First-principles data

[r2SCAN+D3(BJ)] CdGeN2 (space group I-42d, no. 122), (110) surface, 5.2-Å-thick slab: ionization potential = 5.7 eV
[r2SCAN] Sc6SbS4 (space group P2_1/m, no. 11), Bi_Sb center, substituted fraction x = 1/4: substitution energy = 0.7 eV
[PBEsol] Ba2CdAsBi (space group Cmc21), (100) surface, 7.1 Å film: surface energy = 0.7 J/m²
[HSE06] CdBa2PoO6 (space group Fm-3m, no. 225), N_O center, substituted fraction x = 1/24: computed widest gap near the Fermi level = 0.356 eV, computed gap between filled and empty levels = 0.356 eV, net spin moment of the cell = 1 μB, largest spin moment on one atom = 0.605 μB
[mBEEF] CuCaAs (space group P-6m2, no. 187), (11-20) surface, 6.1-Å-thick slab (remark: doubtful: it includes the strain energy of another functional's geometry): surface energy = 1.0 J/m²
[WC] TlI3 (space group Pnma, no. 62), (001) surface, 14.4-Å-thick slab: electron affinity = 4.2 eV
[r2SCAN] Zn2HgS3 (space group P3m1, no. 156), (11-20) surface, 3.9-Å-thick slab: computed band gap = 2.4 eV
[r2SCAN+D3(BJ)] Sc2TiO5 (space group Cmcm), (001) surface, 10.0 Å film: ionization potential = 7.7 eV
[r2SCAN] B5P2AsSb2 (space group P1): volume = 14 Å³ per atom
[MGGAC] PbCl3 (space group Fm-3m, no. 225): computed band gap = 1.0 eV
[r2SCAN] HfPbK2Se4 (space group P2/m, no. 10), Nb_Hf center, substituted fraction x = 1/4: lattice constant a = 7.439 Å, lattice constant b = 4.109 Å, lattice constant c = 7.861 Å, mean distance from the doped site to its 6 nearest neighbours = 2.706 Å, change in volume per atom = -0.517 %
[PBEsol] TiW5PtAl (space group Pmm2): formation energy = -0.1 eV per atom
[HSE06] Cu2AgSrSb2 (space group P-3m1, no. 164), (10-10) surface, 11.4-Å-thick slab: work function = 4.6 eV
[PBEsol] Co3Ti2Sc (space group P4/mmm, no. 123), neutral Co_Ti center, 24-atom simulation cell: density of states within about 0.4 eV of the Fermi level = 0.976 states/eV per atom, spin polarisation near the Fermi level = -9.95 %, net spin moment of the cell = 6.635 μB, largest spin moment on one atom = 1.471 μB
[MACE-MPA-0 (machine-learned potential)] VNiGa (space group P63/mmc): elastic constant C44 = 46.82 GPa, Poisson's ratio (Hill average) = 0.313, longitudinal speed of sound in a polycrystal = 5.457 km/s, transverse speed of sound in a polycrystal = 2.846 km/s, elastic Debye temperature = 406.4 K
[PBEsol] Sn2GaY6 (space group P-62m, no. 189), (10-10) surface, 14.2-Å-thick slab: computed band gap = 0.0 eV